fcc Ir, dilute Ga solute | r2SCAN (remark: it replaces Ir) | heat of solution from its element: -0.47 eV | heat of solution at saturation: 0.39 eV | change of volume: -0.1 Å³ per solute atom | strongest binding with a neighbouring vacancy: 0.00 eV
MoN (P63/mmc), dilute Te solute | r2SCAN (remark: it replaces Mo; with a chemical potential of 0.0 eV for the replaced atom) | heat of solution from its element: 5.89 eV
Ti2GeSi (P21/m), dilute As solute | r2SCAN (remark: it replaces Ge; with a chemical potential of 0.0 eV for the replaced atom) | heat of solution from its element: -0.16 eV
theta-TaN (P-6m2), dilute Y solute on Ta's site | r2SCAN (remark: with a chemical potential of -1.59 eV for the replaced atom) | heat of solution from its element: 0.19 eV
χ-WCo3, dilute Zn solute | r2SCAN (remark: it replaces Co; with a chemical potential of 0.0 eV for the replaced atom) | heat of solution from its element: 0.41 eV
HfPdSb (Pnma), dilute Ba solute | r2SCAN (remark: it replaces Hf; with a chemical potential of -0.6 eV for the replaced atom) | heat of solution from its element: -0.12 eV
CuAu-I-type MnPt, dilute Sc solute | r2SCAN (remark: it replaces Mn; with a chemical potential of -1.23 eV for the replaced atom) | heat of solution from its element: -1.98 eV
CsCl-type ScAu, dilute Se solute | r2SCAN (remark: it replaces Au; with a chemical potential of -1.28 eV for the replaced atom) | heat of solution from its element: -2.16 eV